When half-Heusler LiZnAs [F-43m] (-2% biaxial strain in the (001) plane) is calculated with DFT-LDA, the average volume per atom is 15.9 A^3/atom.
When hcp Re [P63/mmc] (+1.2% biaxial strain in the (0001) plane) is calculated with DFT (PBEsol), the length of lattice vector a is 2.784 Å, the cell length c is 4.404 Å, the ρ$_{calc}$ is 20.92 g/cc, the ⟨d$_{NN}$⟩ is 2.726 Å, the minimum distance from Re to its nearest neighbors is 2.726 Å and the largest Re–ligand distance in the first coordination shell is 2.784 Å. Experiment gives unstrained Re (hcp, P63/mmc) a = 2.761, c = 4.458 Å (293 K) and a density of 21.03 g/cm³.